crystal & space group & case & method & remark & result \\
\hline
Zn2Au10Ga9Sb9 & No. 143 & far pair & DFT-PBEsol & - & DOS within ~0.4 eV of E_F 0.364 states/eV per atom \\
AuAg2Sn & No. 119 & palladium dopant on a gold site (Pd_Au), 1 in 8 & DFT-PBEsol & - & DOS within ~0.4 eV of E_F 0.236 states/eV per atom \\
TaIrCo & No. 194 & niobium dopant on a tantalum site (Nb_Ta), 8.33% Nb & DFT-PBEsol & - & DOS within ~0.4 eV of E_F 0.669 states/eV per atom \\
Nb3WMo4 & No. 123 & tantalum dopant on a molybdenum site (Ta_Mo) (8-fold site), 6.25% Ta & DFT-r2SCAN & - & DOS within ~0.4 eV of E_F 0.583 states/eV per atom \\
Ti3Pd4Al & Pmma & neutral Ti vacancy (site 3 of 3), 32-atom cell & AM05 & - & DOS within ~0.4 eV of E_F 1.030 states/eV per atom; electron spin polarization in an energy window around E_F 5.54 %; total magnetization of the cell 3.717 μB; maximum atom-resolved spin moment 0.526 μB \\
HfZr2PtAu2Al3 & No. 38 & - & LAK & - & DOS within ~0.4 eV of E_F 0.346 states/eV per atom \\
CuAuSn & F-43m & neutral Sn-on-Au antisite, 24-atom cell & DFT-PBEsol & - & DOS within ~0.4 eV of E_F 0.360 states/eV per atom \\
Ca4GeP & P4/mmm & - & DFT-HSE06 & - & DOS within ~0.4 eV of E_F 0.329 states/eV per atom \\
Cu2Ag4Au2Al & No. 8 & - & SG4 & - & DOS within ~0.4 eV of E_F 0.300 states/eV per atom \\
Ni3PdPt4Sn4 & No. 8 & - & DFT-PBEsol & - & DOS within ~0.4 eV of E_F 0.475 states/eV per atom \\
Sr2PdZn3Ga4 & No. 21 & tin dopant on a zinc site (Sn_Zn) (5-fold site), 1 in 9 & DFT-HSE06 & - & DOS within ~0.4 eV of E_F 0.368 states/eV per atom \\
Hf2Ti2BiSb & No. 107 & - & HISS & - & DOS within ~0.4 eV of E_F 0.445 states/eV per atom \\
Rb2NaNbOF5 & No. 107 & neutral vacancy on the fluorine sublattice (V_F) (2-fold site), 30-atom cell & DFT-PBEsol & doubtful: the average over energy may be far from the value at the Fermi level itself, and can even change the other way & DOS within ~0.4 eV of E_F 0.389 states/eV per atom \\
Au7GaSn2Sb2 & No. 139 & neutral vacancy on the gold sublattice (V_Au) (10-fold site), 24-atom cell & DFT-r2SCAN & - & DOS within ~0.4 eV of E_F 0.410 states/eV per atom \\
ZrSi2 & No. 15 & strontium dopant on a zirconium site (Sr_Zr), 1 in 10 & HSE12s & - & DOS within ~0.4 eV of E_F 0.167 states/eV per atom \\
Ca2MgCu3As4 & No. 115 & - & DFT-r2SCAN & - & DOS within ~0.4 eV of E_F 0.125 states/eV per atom \\